Simulation summary

crystal & symmetry & system & functional & remark & result \\
\hline
polar dissociation of [MgF$_2$]2(g) into MgF$_2$⁺ and MgF$_2$⁻ by electron impact & - & - & ωB97M-V//ωB97X-D3(BJ) & not checked against measurements & thermodynamic threshold (T = 0 K) 14.54 eV \\
B solute atom in the Σ7 (321)/[-111] symmetric tilt GB in face-centred cubic Ir & - & substituting for Ir 0.6 Å from the boundary plane, one solute atom per 0.83 nm² & r2SCAN & this method missed its lab check; the solute relaxes over 1 Å off that site & impurity segregation energy, bulk Ir interstitial site as zero (negative = exothermic segregation) -0.41 eV \\
Si(100)-2×1 fully covered by Cl-Si-Si-Cl dimers & - & one impact of a neutral 25 eV Ar atom, incident along the normal, aimed at a point 0.1 Å from the middle of the widest gap between the top atoms, on a line that passes 1.90 Å from Si 1.2 Å below the top and 0.15 Å from Si 2.5 Å below the top, slab at 0 K, depths below the host's highest atom, negative above it & r2SCAN molecular dynamics & one trajectory, not a mean & distance of the incident particle from the nearest target atom 1.2 fs into the simulation 3.72 Å; distance of the incident particle from the nearest target atom 7.1 fs into the simulation 3.28 Å; distance of the incident particle from the nearest target atom 13 fs into the simulation 2.93 Å; distance of the incident particle from the nearest target atom 19 fs into the simulation 2.69 Å; distance of the incident particle from the nearest target atom 25.1 fs into the simulation 2.63 Å; distance of the incident particle from the nearest target atom 31.2 fs into the simulation 2.74 Å \\
alpha-quartz SiO$_2$ & P3$_2$21 & complex formed by arsenic replacing silicon and fluorine in an interstitial position, charge -1, spin 1/2, about C1 symmetry & PBEsol on HSE06 geometries & this charge is never the stable one & total arsenic spin population 0.39 electrons; total fluorine spin population 0.09 electrons; total oxygen spin population 0.49 electrons; total silicon spin population 0.02 electrons \\
monoclinic HfO$_2$ & P2$_1$/c & nickel in an interstitial position, charge +2, no free-carrier scattering, 1e20 defects/cm³, averaged over directions & r2SCAN + T-matrix and Boltzmann transport & this method missed its lab check on dopants that give free carriers; the defect's scattering is probably a little low; the host's anharmonic force constants fit less well than usual & reduction in lattice thermal conductivity at 300 K 14 %; excess thermal resistivity at 300 K 12 m K/kW \\
gaseous HCN & - & 10 Pa in 100 Pa of N2 & unimolecular rate theory on ωB97M(2)//PBE0-D3(BJ) & the same calculation in ωB97M-V missed its lab check on main-group rates & log10 of the upper limit to the total single-step unimolecular decomposition rate in s⁻¹ at 100 °C -64.5; log10 of the upper limit to the total single-step unimolecular decomposition rate in s⁻¹ at 200 °C -48.8; log10 of the upper limit to the total single-step unimolecular decomposition rate in s⁻¹ at 300 °C -38.5; log10 of the upper limit to the total single-step unimolecular decomposition rate in s⁻¹ at 400 °C -31.3 \\
a-Si$_3$N$_4$ & - & reaction Si-N + NH3 → Si-NH2 + H-N of one molecule with one Si-N bond, at one 1.65 Å bond picked for a low transition state and for a low product, with the attacked Si bonded to 4 N, and the leaving N to 3 Si at angles of 118° and 132° to the bond, at the transition state & r2SCAN+rVV10 & a learned potential made the glass; the attacked bond doesn't fully break & q$_{Bader}$(attacked Si) 3.10 e; partial charge (Bader) on the leaving N -2.20 e; QTAIM charge of the molecule's N atom -1.58 e; QTAIM charge of the transferred H atom 0.48 e \\
Ta$_2$AlC MAX phase & P6$_3$/mmc & r2SCAN structure & r2SCAN + SOC + Boltzmann transport with a constant mean free path & the same calculation in r2SCAN missed its lab check; so anisotropic that a polycrystal's value can lie far from the mean & apparent carrier density 1/(e·abs(⟨R$_H$⟩)) at 295 K 1.98 ×10²² cm⁻³; Hall mobility per nm of mean free path at 295 K 2.20 cm²/Vs \\